We ran r²SCAN on Sn at the fcc Ir Σ7 (321)[-111] symmetric tilt GB (site of lowest segregation energy, one solute atom per 0.83 nm²) and found that its smallest Sn-Ir spacing around the Sn solute is 2.57 Å, its net Bader charge of the Sn solute is 1.14 e and its Sn solute Voronoi volume is 16.8 Å3.

When an unsupported (101) thin film of I41/amd anatase TiO$_{2}$ with a thickness of 6 metal-atom layers (2×1 surface cell, unpassivated surfaces, 2 Gd_Ti and 1 V_O per 39 Å² supercell, dopants in the first (outermost) cation layer) is calculated with LDA on r²SCAN+rVV10 geometries (remark: not checked against measurements), the solution energy (taking up bixbyite Gd2O3 and giving off rutile TiO2) is 0.680 eV per Gd and the doping-induced shift of the dopant-side vacuum level relative to the far-side vacuum level is -1.29 eV.

We ran r²SCAN molecular dynamics on one impact of a neutral 5 eV F atom on Cl-terminated Si(100)-(2×1) (one Cl per dimer atom) (along the normal, straight-in line passing 1.91 Å from Si (z = −1.2 Å) and 0.14 Å from Si (z = −2.5 Å), z from the top, slab at 0 K) (remark: not checked against measurements; one trajectory, not a mean) and found that its z$_{top}$ − z_F for the F that stays, relaxed, with z$_{top}$ the host's highest atom is 1.4 Å, its number of the slab's original bonds that stay broken between surviving atoms after relaxing is 1 and its number of bonds formed anew between the slab's remaining atoms, relaxed structure is 0.00.

We ran r²SCAN on a Zn atom (bonded to 5 O at 1.96 to 2.23 Å) in a-InGaZnO$_{4}$ obtained at a quenching rate of 3 K ps⁻¹ (quenched, defect-free, sample ID 6) (remark: such values missed their lab check; a learned potential made the glass) and found that its zinc-67 quadrupolar coupling C_Q is -14.6 MHz and its EFG tensor asymmetry is 0.41.

We ran transition-state theory on HSE06-D3(BJ)//r²SCAN+rVV10 on the etch step (*O)2Si(OH)2 + H2O(g) + H2O(g) → (*O)Si(OH)3 + *OH + H2O(g) (H2O breaking the Si-O back bond, with a second H2O as the proton's relay; once the site has reacted with 1 H2O) on α-SiO$_{2}$ (quartz) (10-10) with 7.6 vicinal Si–OH per nm² (simulation cell of 1.31 nm²) (remark: r2SCAN+rVV10 missed its lab check on barriers; a higher saddle may lie on the way) and found that its log10 of the elementary-step rate constant in s⁻¹ from the adsorbed state at T = 25 °C is -18.7, its log10 of the elementary-step rate constant in s⁻¹ from the adsorbed state at T = 250 °C is -6.0 and its log10 of the elementary-step rate constant in s⁻¹ from the adsorbed state at T = 600 °C is 0.7.

When a pair made of a fluorine-for-oxygen substitution and an aluminum-for-silicon substitution in hafnon (hafnium(IV) silicate) (charge +1, spin 1/2, about C1 symmetry, nucleus: F with 1 Al at 1.73 Å and 2 Hf at 2.19 to 2.48 Å, part of the defect, 2.78 Å from the atom with the most spin) is calculated with DD-PBE0 on HSE06 geometries, the ¹⁹F isotropic hfc constant is -1.05 MHz, the ¹⁹F dipolar hyperfine coupling T (A∥ = A$_{iso}$ + 2T) is 8.27 MHz and the Voronoi atomic spin population ρ is 0.002 electrons.

We ran ωB97M-V/SMD//B3LYP-D4 on the second transition state in the aqueous cleavage of the Ti-N bond of Ti(NH2)3-NHTi(NH2)3 (a cluster model of a nitrogen-rich nitride of Ti) by HO2⁻ (keeping its O-O bond) (3 further explicit waters, etchant at 1 mol/L, a path on which the metal first binds the new group; at this point: H transfer) and found that its bond order (Wiberg) of the Ti–N linkage to the departing fragment is 0.46, its intrinsic atomic orbital partial charge on the central titanium atom is 1.28 e and its IAO atomic charge on the departing N atom is -0.94 e.

We ran RPBE on Hf at the Σ13 (510)[001] symmetric tilt grain boundary in bcc Mo (one solute atom per 0.76 nm²) (remark: the same calculation in r2SCAN missed its lab check) and found that its minimum segregation energy over all sites, relative to a substitutional site in bulk Mo (negative if bound) is -1.04 eV.

When Br$_{2}$-induced Ge–Ge bond oxidation in a Ge(GeH$_{3}$)(OH)$_{2}$-GeH$_{3}$ cluster modeling elemental Ge under aqueous conditions (3 additional explicit water molecules, 1 M etchant, single-step oxidation) is calculated with r²SCAN-D4/SMD//B3LYP-D4 (remark: this method missed its lab check), the ΔG of the reactant complex vs. separated reactants (25 °C) is 24.6 kJ/mol, the transition-state Gibbs free energy relative to separated reactants, formation of 2 Ge-Br bonds with Ge-Ge and Br-Br cleavage at 25 °C is 42.5 kJ/mol and the Gibbs free energy of the product complex relative to the separated reactants at 25 °C is -231.6 kJ/mol.

When a Zn atom (bonded to 4 O at 1.96 to 2.04 Å) (the lower in coupling of 2 such) in amorphous Ga-Zn-O with Ga:Zn = 1:5 (quenched, defect-free, sample ID 5) is calculated with r²SCAN (remark: such values missed their lab check; a learned potential made the glass), the zinc-67 quadrupolar coupling C_Q is 25.4 MHz and the EFG tensor asymmetry is 0.72.

We ran PBEsol on HSE06 geometries on a pair made of a silicon-for-gallium substitution and a lithium-for-gallium substitution in wurtzite gallium mononitride (charge 0, spin 1/2, about Cs symmetry, nucleus: Si with 4 N at 1.73 to 1.79 Å, part of the defect, 5.13 Å from the atom with the most spin) (remark: the isotropic part lacks core polarization) and found that its isotropic part of the ²⁹Si hyperfine tensor is 0.06 MHz and its ²⁹Si anisotropic hyperfine parameter b (with A∥ = a + 2b) is -0.15 MHz.

When a pair made of a tungsten-for-hafnium substitution and a magnesium-for-hafnium substitution in ordered Hf$_{0.5}$Zr$_{0.5}$O$_{2}$ (Pc, No. 7) (polar orthorhombic, layer-by-layer Hf/Zr ordering on (001), defect charge +1, total spin 1/2, defect point group ≈ C1) is calculated with HSE06, the spin population summed over all Hf atoms is -0.01 electrons, the spin population summed over all Mg atoms is 0.00 electrons, the spin population summed over all O atoms is 1.03 electrons, the spin population summed over all W atoms is 0.00 electrons and the spin population summed over all Zr atoms is -0.02 electrons.

When the gas-phase ion-pair formation e⁻ + Te(NMe2)(OH) → Te(OH)⁻ + NMe2⁺ (rearranged) + e⁻ is calculated with CCSD(T)//ωB97X-D3(BJ) (remark: not checked against measurements), the thermochemical onset at 0 K is 5.97 eV.

We ran r²SCAN on an O atom (bonded to 2 In and 1 Ga; 3.12 Å from the defect) at an O vacancy with one H 4.4 Å away (charge -1; as H on metal; the missing O was bonded to 3 In; the metals nearest to the vacant site are In at 1.5 Å, In at 2.2 Å, Ga at 2.5 Å, In at 2.7 Å and In at 3.5 Å) in In-Ga-Zn oxide (amorphous, 3:1:2 metal atomic ratio) (remark: not checked against measurements; a learned potential made the glass; it may ionize in a larger cell; metals trap two of the electrons, and in HSE06 such forms are almost never as stable as charge +1; includes a lasting rearrangement of the glass; without the cell's charged background, about 0.2 eV higher per unit of positive charge; with the core hole its sign may differ) and found that its initial-state O 1s core-level binding energy shift relative to the O average in the defect-free film is 0.48 eV and its initial-state ΔBE(O 1s) vs. the same atom without the defect is 0.05 eV.

We ran RPBE//rev-vdW-DF2 on the reaction SiCl2CH3* → CH3* + SiCl2* on Si/Ti-terminated Ti5Si3(0001) (remark: the program warned about an electronic state) and found that its intrinsic activation energy of the surface step, from the adsorbed reactant is 1.73 eV.

When the reaction Co(EtCp)2* → Co(EtCp)* + (EtCp)* on Co/Si-terminated CoSi2(110) is calculated with harmonic transition-state theory on RPBE//rev-vdW-DF2 (remark: DFT didn't follow the whole path), the log10 of the forward rate coefficient in s⁻¹ at 200 °C is -10.6, the log10 of the forward rate coefficient in s⁻¹ at 300 °C is -6.5, the log10 of the forward rate coefficient in s⁻¹ at 400 °C is -3.6, the common logarithm of the rate constant of the back reaction in s⁻¹ per site, at 300 °C and unit coverages is -15.3 and the log10 of the reactive sticking coefficient at 300 °C is -22.4.

When a Zn atom (bonded to 4 O at 1.90 to 2.20 Å) in amorphous In-Zn-O with In:Zn = 1:2 (quenched, defect-free, sample ID 3) is calculated with HSE06 on r²SCAN geometries (remark: such values missed their lab check; a learned potential made the glass), the zinc-67 quadrupolar coupling C_Q is -27.3 MHz.

When the cathodic half-reaction [MoO$_{3}$F(H$_{2}$O)]⁻ + H$_{2}$O + H⁺ + e⁻ → [MoOF(OH)$_{3}$(H$_{2}$O)]⁻ in aqueous medium is calculated with PBE0-D3(BJ)/SMD//B3LYP-D4 with no outer waters (remark: the same calculation in ωB97M-V/SMD missed its lab check; the method's mean absolute error on like measurements is 0.38 V), the standard electrode potential vs SHE is -0.11 V.

We ran r²SCAN+rVV10 with HSE06 band edges on Bi on Pb's site in rock-salt PbSe (Fm-3m) (in the growth that favours it most, with chemical potentials relative to the elements of 0 eV for Bi and -0.6 eV for Pb) (remark: not checked against measurements) and found that its formation energy at the VBM for charge state +1 is -0.37 eV and its ΔH$_{f}$ (E$_{F}$ = E$_{VBM}$ + E$_{g}$/2) is -0.01 eV.

When Sr-doped polar orthorhombic Hf$_{0.5}$Zr$_{0.5}$O$_{2}$ (Pca2₁) with Sr on 3.12% of cation sites and charge-compensating vacancies on 1.56% of O sites ((001) film with ε$_{xx}$ = ε$_{yy}$ = -2% in the film plane, one Zr$_{16}$Hf$_{15}$SrO$_{63}$ SQS supercell, homogeneous reversal, former spacer layers carrying the polarization afterwards and former polar layers acting as spacers) is calculated with PBEsol (remark: the same calculation in r2SCAN+rVV10 missed its lab check; real films switch at far lower fields), the E$_{c}$,int from the path's maximum slope, forward direction is 11.1 MV/cm and the intrinsic coercive field for backward switching, from the steepest slope of the energy path is 9.9 MV/cm.

When the dissociation of adsorbed HI into adsorbed H and I on Rh(111) with 11.9 preadsorbed F atoms per nm² (in-plane cell area 1.01 nm²) is calculated with harmonic transition-state theory on rev-vdW-DF2 (remark: this method missed its lab check on clean surfaces' barriers; any barrier to entering the layer is left out; no saddle, as the path falls straight to the products), the base-10 logarithm of the reaction probability per incident gas molecule at 300 °C, if not blocked by the layer is -0.1.

We ran r²SCAN+rVV10 on an S atom (bonded to 2 Si and Ti of the surface) of reacted SOCl2 (split into S (on Si and Ti), O (on Si and Ti) and 2 × Cl (on Ti)) on bare C54-TiSi2(001) (coverage 0.64 per nm²) (remark: the thin slab distorts; the surface is metastable, as it has a lower form; other products may be lower) and found that its closest S–Si contact distance to the surface is 2.22 Å, its largest S(adsorbate)–Si(surface) bond distance is 2.25 Å, its adsorbate–substrate bond distance d(S–Ti) is 2.52 Å and its height h above the top non-H atom of the adsorbate-free slab is 1.4 Å.

We ran DD-RSH-CAM on a germanium-for-selenium substitution in cubic ordered Mg$_{0.125}$Zn$_{0.875}$Se (F-43m, No. 216) (ordered-alloy host, Wyckoff position 16e, coordinated by 4 Zn atoms (mean bond length 2.47 Å)) and found that its transition level ε(0/−1) measured from the VBM is 1.80 eV, its transition level ε(0/−1) measured down from the CBM is 1.41 eV, its transition level ε(−1/−2) measured from the VBM is 2.61 eV and its transition level ε(−1/−2) measured down from the CBM is 0.60 eV.

We ran DD-r²SCAN on a pair made of a hafnium-for-silicon substitution and a germanium-for-silicon substitution in β-trisilicon tetranitride (net spin moment: 1 μB for charge -1, 0 μB for charge -2, metastable defect configuration for charge -2) (remark: one charge is never the lowest (negative U)) and found that its transition level ε(−1/−2) measured from the VBM is 5.75 eV and its transition level ε(−1/−2) measured down from the CBM is 1.20 eV.